Calculated properties

AlAs (F-43m) with 6.25% of the Al atoms replaced by C (1.4×10²¹ cm⁻³), periodic neutral impurities, r2SCAN lattice of the undoped host, spin-orbit coupling neglected by TASK on r²SCAN geometries (remark: not checked against measurements; a negative gap means that bands overlap) -> theoretical gap between the doped cell's filled and empty bands (at the sampled k-points) -0.003 eV